Computed values

[DFT (r2SCAN)] NiSSn (P2_13): nearest neighbours (Ni–S) = 2.33 Å, nearest neighbours (Ni–Sn) = 2.56 Å
[DFT (r2SCAN)] Fe3Mg2Sn (R-3m): nearest neighbours (Fe–Fe) = 2.58 Å, nearest neighbours (Fe–Sn) = 2.62 Å, nearest neighbours (Mg–Fe) = 3.00 Å